Within r²SCAN+rVV10, the band of the C-H stretch of CH2 bonded to C and N (the 3rd highest in wavenumber of 3 such; one mode per cell) at the reacting site after the step O-H* + SiMe3(NC4H8) → O-SiMe2(NC4H8)* + CH4 on amorphous SiO2 with 4.1 OH per nm² (1.5 nm² cell) (remark: such values missed their lab check in r2SCAN+rVV10; one small patch, and a learned potential made the glass; the product may have lower forms) is found to have a band position (harmonic approximation) of 2979 cm⁻¹, a band position with Morse anharmonic correction of 2844 cm⁻¹ and a harmonic frequency of the deuterated isotopologue (D replacing H) of 2172 cm⁻¹.

Within r²SCAN, the indium-fluorine pair (In_{Ga}–F_{i}) in wurtzite gallium nitride (charge -1, Cs symmetry, local vibrational mode: the 4th highest of 7 found about its light atoms, mostly of atoms other than the defect's F, in a phonon gap) (remark: its lab check passed, but had no case like this; further local modes may be missing) is found to have a harmonic wavenumber ν̃ of 520 cm⁻¹.